Simulation summary

According to HSE06 hybrid DFT, a (100)-oriented film of Pt4Ni4Ga (around 8 Å in thickness, indices relative to the ordered structure's axes) (remark: doubtful) has a magnetization M of 0.5 μB/atom. At the r2SCAN meta-GGA level, ScMnS2 (#123) shows a magnetization M of 1.1 μB/atom. At the r2SCAN meta-GGA level, the (010) face of CrGa2Sb2 (#72) (thickness t = 17.5 Å) shows a magnetization M of 0.4 μB/atom. According to DD-RSH-CAM, YMn3Al4O12 (Im-3) (remark: not the ground state) has a magnetization M of 0.6 μB/atom. At the HSE06 hybrid DFT level, the (010) surface of YScMn2CSi2 (Cm) (7.4 Å film) shows a magnetization M of 1.0 μB/atom. At the HSE06 hybrid DFT level, the (110) surface of RuRhCo (I4mm) (9.3 Å film) (remark: doubtful: the cells may be in different spin or electronic states, so their differences needn't come from the stated change) shows a magnetization M of 1.1 μB/atom. According to HSE06 hybrid DFT, a freestanding sheet of Sn2NiF6 (#147) (2-layer) has a magnetization M of 0.2 μB/atom. At the HSE06 hybrid DFT level, the (0001) face of Co3PtNi3 (#176) (thickness t = 10.2 Å) shows a magnetization M of 1.3 μB/atom.